First-principles data

[harmonic transition-state theory on rev-vdW-DF2] the reaction H2* → 2 H* on Ru(0001) precovered with 5.9 C2H5 per nm², 1.02 nm² cell (remark: this method missed its lab check on clean surfaces' barriers; getting through the layer probably has a higher barrier; no saddle, as the path falls straight to the products): log10 of the reverse rate constant in s⁻¹ at 300 °C, per site at unit coverages = 5.1, log10 of the unblocked reaction probability per gas-surface encounter at 300 °C (no blocking by the layer) = -0.3
[r²SCAN] substitutional Zn on the Ta site in amorphous TaC, average over sites (remark: not checked against measurements; a learned potential made the glass; some hops differ from the host atom's; only 1 site gave a value; sites were chosen for an easy hop of the host's atom): energy gained on bringing a Ta vacancy from far away to a neighbouring site = 0.47 eV